DFT results

altaite (lead(II) telluride) by PBE0 → calculated direct band gap 1.410 eV; vs lab value: smallest direct gap 0.32 eV (rocksalt, 300 K, direct)
rock-salt zirconium monocarbide by PBE → electronic density of states near the Fermi level (within about 0.2 eV) 0.154 states/eV per atom, avg. Fermi velocity vF 5.605 10⁵ m/s, direction-averaged Drude plasma frequency 3.128 eV, orientationally averaged ρλ figure of merit 32.20 10⁻¹⁶ Ω m²
ordered Ga0.5Al0.5Sb (R-3m) by PBEsol → stiffness matrix element C13 61.07 GPa, stiffness matrix element C33 76.10 GPa, stiffness matrix element C44 33.98 GPa, Poisson's ratio (Voigt–Reuss–Hill average) 0.373, polycrystalline longitudinal sound velocity 3.819 km/s, polycrystalline shear wave velocity 1.718 km/s
AlB3N4 (P-43m) by PBEsol → conduction-band effective mass 0.40 m_0